Calculated properties

r2SCAN+rVV10 with HSE06 band edges gives the TiO2(112) (I4_1/amd)/NaInS2(10-14) (R-3m) heterointerface a barrier height for holes going from the film to the substrate of -1.85 eV and a barrier height for electrons going from the substrate to the film of -1.06 eV. r2SCAN+rVV10 with HSE06 band edges predicts that the GaN(10-10) (P6_3mc)/CaTa4O11(10-12) (P6_322) heterointerface has a barrier height for holes going from the film to the substrate of 1.20 eV and a barrier height for electrons going from the substrate to the film of -0.549 eV. r2SCAN+rVV10 with HSE06 band edges gives the KF(100) (Fm-3m)/MoS2(0001) (P6_3/mmc) heterointerface a barrier height for holes going from the film to the substrate of -2.37 eV and a barrier height for electrons going from the substrate to the film of 4.59 eV. r2SCAN+rVV10 with HSE06 band edges gives the AlP(110) (F-43m)/Si3Ge(112) (P-4m2) [diamond structure (110)] heterointerface a barrier height for holes going from the film to the substrate of -1.42 eV and a barrier height for electrons going from the substrate to the film of 0.0187 eV. r2SCAN+rVV10 with HSE06 band edges gives Fm-3m LiBr(100) on Fm-3m NaCl(100) a barrier height for holes going from the film to the substrate of 1.70 eV and a barrier height for electrons going from the substrate to the film of 1.15 eV. r2SCAN+rVV10 with HSE06 band edges gives the NaCl(100) (Fm-3m)/Ca2Sn(001) (Pnma) heterointerface a barrier height for holes going from the film to the substrate of -6.04 eV and a barrier height for electrons going from the substrate to the film of 0.268 eV. r2SCAN+rVV10 with HSE06 band edges predicts that Fm-3m LiI(110) on C2/m As2Te3(201) has a barrier height for holes going from the film to the substrate of -1.39 eV and a barrier height for electrons going from the substrate to the film of 2.91 eV. r2SCAN+rVV10 with HSE06 band edges predicts that the SrO(100) (Fm-3m)/Sr3BiN(110) (Pm-3m) heterointerface, fit 2 has a barrier height for holes going from the film to the substrate of -3.24 eV and a barrier height for electrons going from the substrate to the film of 0.814 eV.